According to transition-state theory on optB88-vdW//r²SCAN+rVV10, H2 adsorbed on a full inhibitor layer of butyl(dimethylamino)dimethylsilane (bound by SiMe2(nBu)(NMe2) + H* → SiC6H15* + C2H7N; 0.7 per nm²) on model SiOCH: methylated a-SiO2, 2.8 Si-CH3 nm⁻², 1.4 OH nm⁻² (surface cell area 1.45 nm²) (remark: r2SCAN+rVV10 missed its lab check on layers' densities and losses; one patch of a glass that a learned potential made; the slab may have a lower form) has a log10 of the molecular desorption rate constant in s⁻¹ at 150 °C of 11.0, a log10 of the molecular desorption rate constant in s⁻¹ at 250 °C of 10.9, a log10 of the molecular desorption rate constant in s⁻¹ at 350 °C of 10.9 and a log10 of the molecular desorption rate constant in s⁻¹ at 450 °C of 10.8.
According to transition-state theory on r²SCAN+rVV10, dicarbonyl(cyclopentadienyl)(ethyl)ruthenium adsorbed on a full inhibitor layer of butanethiol (bound by BuSH → C4H9S* + ½ H2; 5.7 per nm²), less one molecule per cell, on clean ruthenium (0001) surface (surface cell area 1.57 nm²) (remark: not checked against measurements; with estimated vibrations) has a log10 of the molecular desorption rate constant in s⁻¹ at 150 °C of 12.1.